Calculated properties

| Compound | Symmetry | Functional | Real part of the dielectric constant at a wavelength of 633 nm | Imaginary permittivity ε″ at 633 nm |
|---|---|---|---|---|
| Y3MgCu4 | R-3m | DFT-r2SCAN | -2.9 | 9.8 |
| HoNiP | P6_3/mmc | DFT-r2SCAN | -1.8 | 14 |